Within DFT (r2SCAN), the neutral Se vacancy (site 1 of 3) in Pb6Se5Te (Pmmm, orthorhombic) (cell size N_atoms = 24) is found to have an average displacement of first-nearest-neighbor atoms away from the defect site of -0.079 Å and a maximum host-atom displacement of 0.132 Å.
Within DFT (r2SCAN), the neutral Sc vacancy (next to 12 Al, 1 Hf and 3 Sc) in Al8HfSc3 (Cm, monoclinic) (cell size N_atoms = 36) is found to have an average displacement of first-nearest-neighbor atoms away from the defect site of 0.002 Å and a maximum host-atom displacement of 0.140 Å.
A neutral Ag-on-Sn antisite in Nb4AgSnC2 (P-6m2) (32-atom cell) was studied in DFT (r2SCAN), where its average displacement of first-nearest-neighbor atoms away from the defect site equals 0.001 Å and its maximum host-atom displacement equals 0.017 Å.
Within DFT-PBEsol, the neutral Al vacancy in AlFe3N4 (R3m, rhombohedral) (cell size N_atoms = 32) is found to have an average displacement of first-nearest-neighbor atoms away from the defect site of 0.138 Å and a maximum host-atom displacement of 0.213 Å.
The neutral Ca vacancy in MoCaSr2N4 (Pmn2_1, orthorhombic) (cell size N_atoms = 32) was studied in DFT (r2SCAN), where its average displacement of first-nearest-neighbor atoms away from the defect site equals 0.249 Å and its maximum host-atom displacement equals 0.472 Å.
The neutral Ge vacancy (site 2 of 2) in ordered Sn0.5Ge0.2Si0.3 (Imm2, orthorhombic) (cell size N_atoms = 30) was studied in DFT (r2SCAN), where its average displacement of first-nearest-neighbor atoms away from the defect site equals -0.293 Å and its maximum host-atom displacement equals 0.356 Å.
Within DFT (r2SCAN), the neutral Ba vacancy (site 2 of 2) in Cr2NbBa3O9 (P-3m1, trigonal) (cell size N_atoms = 30) is found to have an average displacement of first-nearest-neighbor atoms away from the defect site of 0.022 Å and a maximum host-atom displacement of 0.238 Å.
A neutral Pd vacancy (9-fold site) in SrPd2Bi2 (P-1) (30-atom cell) was studied in DFT (r2SCAN), where its average displacement of first-nearest-neighbor atoms away from the defect site equals -0.008 Å and its maximum host-atom displacement equals 0.128 Å.
Within DFT-PBEsol, a neutral Fe-on-Ni antisite (next to 4 Ni and 8 Pd) in FePd4Ni3 (C2/m) (32-atom cell) is found to have an average displacement of first-nearest-neighbor atoms away from the defect site of 0.000 Å and a maximum host-atom displacement of 0.035 Å.
A neutral Be-on-Zn antisite defect (site 1 of 6) in Zn6PbBeS8 (Cm, monoclinic) (cell size N_atoms = 32) was studied in DFT (r2SCAN), where its average displacement of first-nearest-neighbor atoms away from the defect site equals -0.148 Å and its maximum host-atom displacement equals 0.166 Å.
The neutral Mo vacancy (site 1 of 5) in Mo5WN3 (P3m1, trigonal) (cell size N_atoms = 36) was studied in DFT (r2SCAN), where its average displacement of first-nearest-neighbor atoms away from the defect site equals 0.010 Å and its maximum host-atom displacement equals 0.086 Å.
The neutral Ni vacancy (site 2 of 4) in Ni9Pd2Co (P4/mmm, tetragonal) (cell size N_atoms = 48) was studied in DFT (r2SCAN), where its average displacement of first-nearest-neighbor atoms away from the defect site equals -0.020 Å and its maximum host-atom displacement equals 0.084 Å.
Within DFT (r2SCAN), a neutral Au-on-Sb antisite defect in Au4SrSb (F-43m, cubic) (cell size N_atoms = 24) is found to have an average displacement of first-nearest-neighbor atoms away from the defect site of -0.045 Å and a maximum host-atom displacement of 0.064 Å.
A neutral P-on-Al antisite defect (site 1 of 2) in Al4Ga2P3Sb3 (P-4m2, tetragonal) (cell size N_atoms = 24) was studied in DFT (r2SCAN), where its average displacement of first-nearest-neighbor atoms away from the defect site equals 0.040 Å and its maximum host-atom displacement equals 0.097 Å.
Within DFT (r2SCAN), a neutral Cs vacancy (next to 1 Br, 3 Cl and 2 H) in Cs4HCl2Br (P2/m) (32-atom cell) is found to have an average displacement of first-nearest-neighbor atoms away from the defect site of 0.302 Å and a maximum host-atom displacement of 0.523 Å.
Within DFT (r2SCAN), a neutral Zr-on-Ti antisite defect in TiZr2GeO8 (C222, orthorhombic) (cell size N_atoms = 48) is found to have an average displacement of first-nearest-neighbor atoms away from the defect site of 0.096 Å and a maximum host-atom displacement of 0.121 Å.
Within DFT (r2SCAN), the neutral Fe vacancy in Co4FeZr (F-43m, cubic) (cell size N_atoms = 24) is found to have an average displacement of first-nearest-neighbor atoms away from the defect site of -0.007 Å and a maximum host-atom displacement of 0.097 Å.
A neutral Ni-on-Ge antisite defect in NiYGe (Pnma, orthorhombic) (cell size N_atoms = 24) was studied in DFT (r2SCAN), where its average displacement of first-nearest-neighbor atoms away from the defect site equals -0.020 Å and its maximum host-atom displacement equals 0.183 Å.
Within DFT (r2SCAN), the neutral Pd vacancy in Pd2Te3 (R-3m, rhombohedral) (cell size N_atoms = 35) is found to have an average displacement of first-nearest-neighbor atoms away from the defect site of 0.146 Å and a maximum host-atom displacement of 0.173 Å.
The neutral Sb vacancy (4-fold site) in Pt2BaSb2 (C2/m, monoclinic) (cell size N_atoms = 40) was studied in DFT (r2SCAN), where its average displacement of first-nearest-neighbor atoms away from the defect site equals 0.197 Å and its maximum host-atom displacement equals 0.213 Å.
Within DFT (r2SCAN), the neutral Bi vacancy (4-fold site) in Bi3Mg4Cs (P4/mmm, tetragonal) (cell size N_atoms = 32) is found to have an average displacement of first-nearest-neighbor atoms away from the defect site of -0.147 Å and a maximum host-atom displacement of 0.148 Å.
Within DFT (r2SCAN), the neutral Co vacancy in AlNiCoFe (F-43m, cubic) (cell size N_atoms = 32) is found to have an average displacement of first-nearest-neighbor atoms away from the defect site of -0.059 Å and a maximum host-atom displacement of 0.094 Å.
Within DFT (r2SCAN), the neutral Mg vacancy in Ag2Mg3Sr (P6/mmm, hexagonal) (cell size N_atoms = 36) is found to have an average displacement of first-nearest-neighbor atoms away from the defect site of -0.023 Å and a maximum host-atom displacement of 0.095 Å.
Within DFT (r2SCAN), a neutral Zr-on-Al antisite defect in AlZr2C (R-3m, rhombohedral) (cell size N_atoms = 28) is found to have an average displacement of first-nearest-neighbor atoms away from the defect site of -0.081 Å and a maximum host-atom displacement of 0.210 Å.
The neutral H vacancy in CoAgK2H6 (P-3m1, trigonal) (cell size N_atoms = 30) was studied in DFT-PBEsol, where its average displacement of first-nearest-neighbor atoms away from the defect site equals 0.017 Å and its maximum host-atom displacement equals 0.212 Å.
The neutral Al vacancy in AlFeF6 (P-31c, trigonal) (cell size N_atoms = 48) was studied in DFT (r2SCAN), where its average displacement of first-nearest-neighbor atoms away from the defect site equals 0.242 Å and its maximum host-atom displacement equals 0.244 Å.
Within DFT (r2SCAN), a neutral Sb-on-In antisite defect (site 6 of 8) in ordered InP0.625Sb0.375 (Pm, monoclinic) (cell size N_atoms = 32) is found to have an average displacement of first-nearest-neighbor atoms away from the defect site of 0.107 Å and a maximum host-atom displacement of 0.339 Å.
The neutral C vacancy (3-fold site) in Hf6C5 (R-3m, rhombohedral) (cell size N_atoms = 33) was studied in DFT (r2SCAN), where its average displacement of first-nearest-neighbor atoms away from the defect site equals -0.112 Å and its maximum host-atom displacement equals 0.134 Å.
Within DFT (r2SCAN), the neutral C vacancy (site 6 of 6) in V2WNb3C6 (Pm, monoclinic) (cell size N_atoms = 24) is found to have an average displacement of first-nearest-neighbor atoms away from the defect site of 0.040 Å and a maximum host-atom displacement of 0.201 Å.
Within DFT (r2SCAN), the neutral In vacancy (next to 3 As and 1 P) in Ga4In3P4As3 (R3m, rhombohedral) (cell size N_atoms = 42) is found to have an average displacement of first-nearest-neighbor atoms away from the defect site of -0.376 Å and a maximum host-atom displacement of 0.450 Å.
Within DFT (r2SCAN), a neutral Al-on-As antisite in Al4AsSb3 (P3m1) (72-atom cell) is found to have an average displacement of first-nearest-neighbor atoms away from the defect site of 0.068 Å and a maximum host-atom displacement of 0.091 Å.
The neutral Ir vacancy in Pt3Ir (Pm-3m, cubic) (cell size N_atoms = 32) was studied in DFT (r2SCAN), where its average displacement of first-nearest-neighbor atoms away from the defect site equals -0.025 Å and its maximum host-atom displacement equals 0.025 Å.